| Compound | Symmetry | Case | Theory | Remark | Result |
|---|---|---|---|---|---|
| tetragonal TcOsAl2 | No. 123 | pair: Os Tc | PET-MAD, in a cluster expansion on structures that the potential relaxed and DFT didn't | for two elements that lie mostly apart | order–disorder temperature TOD from a cluster expansion (CE) of ML-potential energies 3480 K |
| tetragonal LiLaBiSb | No. 129 | pair: Bi Sb | PET-MAD, in a cluster expansion on structures that the potential relaxed and DFT didn't | - | order–disorder temperature TOD from a cluster expansion (CE) of ML-potential energies 734 K; fraction of antisite defects at 1000 K (ML potential cluster expansion) 26.4 %; ordering energy from an MLIP-based cluster expansion 22 meV per atom |
| orthorhombic SrMg4Zn | No. 63 | pair: Mg Zn | PET-MAD, in a cluster expansion on structures that the potential relaxed and DFT didn't | for two elements that lie mostly apart | order–disorder temperature TOD from a cluster expansion (CE) of ML-potential energies 1590 K |
| cubic RhIrP | No. 216 | pair: Ir Rh | PET-MAD, in a cluster expansion on structures that the potential relaxed and DFT didn't | - | order–disorder temperature TOD from a cluster expansion (CE) of ML-potential energies 90 K; temperature of complete disorder from a cluster expansion fitted to a machine-learned potential 99 K; fraction of antisite defects at 1000 K (ML potential cluster expansion) 50 %; ordering energy from an MLIP-based cluster expansion 6 meV per atom |
| tetragonal ZrNiPt2 | No. 123 | pair: Ni Pt | PET-OMATPES, in a cluster expansion on structures that the potential relaxed and DFT didn't | - | order–disorder temperature TOD from a cluster expansion (CE) of ML-potential energies 460 K; temperature of complete disorder from a cluster expansion fitted to a machine-learned potential 490 K; fraction of antisite defects at 1000 K (ML potential cluster expansion) 66.7 %; ordering energy from an MLIP-based cluster expansion 25 meV per atom |